Simulation summary

formula	space group	case	functional	mean transverse normal strain [%]
NbWC (niobium tungsten carbide)	P3m1	under uniaxial strain of +1% in the [11-20] direction	PBEsol	-0.226
ZrTiN2	P4/mmm	-0.5% uniaxial strain along [001]	PBE	0.105